Calculated properties

1. monoclinic AlV<sub>3</sub>O<sub>9</sub> (aluminum vanadium oxide) [C2/c], (100) surface plane, top layer a half-occupied layer of Al, then O, from the bulk band edges: HSE06 hybrid DFT electron affinity 5.4 eV
2. Sr3W2O9 [C2/c], (001) surface, ending in Sr over 3 O, from the bulk band edges: r2SCAN meta-GGA electron affinity 2.2 eV
3. orthorhombic GaAgTeSe (101) surface [I2<sub>1</sub>2<sub>1</sub>2<sub>1</sub>], top layer Ag, then Se, from the bulk band edges: HSE06 hybrid DFT electron affinity 4.3 eV
4. orthorhombic AlBa<sub>3</sub>O<sub>4</sub>F (100) surface [Pnma], top layer O (out of OF), then F (out of OF), 2 Ba, Al, 2 O, Ba, O, O, Ba, 2 O, Al, 2 Ba, OF, OF and 2 Ba, from the bulk band edges: r2SCAN meta-GGA electron affinity -0.1 eV
5. forsterite (magnesium orthosilicate), (010) surface plane, top layer a half-occupied layer of Mg, then O, from the bulk band edges: r2SCAN meta-GGA electron affinity 1.4 eV
6. cubic CuCo<sub>4</sub>GaS<sub>8</sub> (copper cobalt gallium sulfide) [F-43m], (110) surface plane, top layer a half-occupied layer of S, then CuCo<sub>2</sub>GaS<sub>4</sub>, from the bulk band edges: r2SCAN meta-GGA electron affinity 5.3 eV
7. AgPF6 [Fm-3m], (110) surface, ending in 2 F over AgPF2, from the bulk band edges: HSE06 hybrid DFT electron affinity 3.4 eV
8. rhombohedral SrBa<sub>2</sub>TeO<sub>6</sub> (01-12) surface [R-3], top layer 2 O, then SrTe, from the bulk band edges: HSE06 hybrid DFT electron affinity 0.7 eV
9. stannite-type copper manganese tin selenide (110) surface, top layer Cu<sub>2</sub>Se<sub>1.5</sub> (out of Cu<sub>2</sub>Se<sub>2</sub>), then MnSnSe<sub>2</sub>, from the bulk band edges: HSE06 hybrid DFT electron affinity 5.2 eV
10. orthorhombic BaSn<sub>2</sub>S<sub>4</sub> (barium tin sulfide) [Pnma], (100) surface plane, top layer SnS, then 2 S, from the bulk band edges: HSE06 hybrid DFT electron affinity 3.6 eV
11. Cu2Al2TeS3 [C2], (11-1) surface, ending in Cu over 2 S, from the bulk band edges: r2SCAN meta-GGA electron affinity 4.0 eV
12. triclinic C<sub>10</sub>H<sub>12</sub>FeN<sub>6</sub>O<sub>2</sub>PdS<sub>4</sub> (110) surface [P-1], top layer H, then C, H, HN, C, a half-occupied layer of H, C, H, C, HN and C, from the bulk band edges: r²SCAN+rVV10 electron affinity 3.6 eV
13. brookite titania (001) surface, top layer O, then O and Ti, from the bulk band edges: HSE06 hybrid DFT electron affinity 4.5 eV [experiment: TiO2 (phase not stated): electron affinity = 4.1 eV]
14. tetragonal GaMoO<sub>4</sub> (gallium molybdenum oxide) [I4<sub>1</sub>md], (100) surface plane, top layer O, then GaMoO<sub>2</sub>, from the bulk band edges: r²SCAN+U electron affinity 4.7 eV
15. orthorhombic BaBi<sub>2</sub>S<sub>4</sub> (barium bismuth sulfide) [Cmcm], (001) surface plane, top layer S, then Bi, from the bulk band edges: r²SCAN+rVV10 electron affinity 4.6 eV
16. hexagonal Dy<sub>3</sub>CoAlS<sub>7</sub> (dysprosium cobalt aluminum sulfide) [P6<sub>3</sub>], (10-10) surface plane, top layer a half-occupied layer of Co, then S, S, S, Dy, Dy, S, AlS, Dy, S, S, S, S, Dy, AlS, S, Dy, Dy, S, S, S and 2 Co, from the bulk band edges: HSE06 hybrid DFT (remark: 4f levels left out) electron affinity 4.6 eV
17. monoclinic Ca<sub>5</sub>As<sub>4</sub>P<sub>4</sub> (110) surface [C2/m], top layer a half-occupied layer of Ca, then As, from the bulk band edges: r2SCAN meta-GGA electron affinity 2.3 eV
18. hexagonal W<sub>7</sub>MoSe<sub>16</sub> (tungsten molybdenum selenide) [P-6m2], (0001) surface plane, top layer 4 Se, then W<sub>3</sub>Mo, from the bulk band edges: HSE06 hybrid DFT electron affinity 3.7 eV
19. monoclinic Ga<sub>2</sub>Ag<sub>2</sub>Se<sub>3</sub>S (001) surface [C2], top layer Ag, then Se, from the bulk band edges: r2SCAN meta-GGA electron affinity 4.5 eV
20. La2CoFeO6 [R-3], (10-14) surface, ending in 2 O over La2CoFeO2, from the bulk band edges: r²SCAN+U electron affinity 4.0 eV
21. FeP3O11 [C2/c], (010) surface, ending in O (out of PO3) over 2 O, 2 O (out of PO3), 2 P, half a plane of O, 2 O, PO (out of PO3), 2 O, 2 Fe, 2 O, 2 O, PO2 (out of PO3) and 2 P, from the bulk band edges: HSE06 hybrid DFT electron affinity 7.0 eV
22. RbSbBrF3 [P-1], (1-10) surface, ending in F over Sb, from the bulk band edges: r2SCAN meta-GGA electron affinity 2.1 eV
23. spinel cadmium ferrite (311) surface [Fd-3m], top layer a half-occupied layer of Fe, then 2 O, from the bulk band edges: r²SCAN+U electron affinity 3.3 eV
24. wolframite-type manganese molybdate (001) surface [P2/c], top layer O, then O, from the bulk band edges: HSE06 hybrid DFT electron affinity 5.0 eV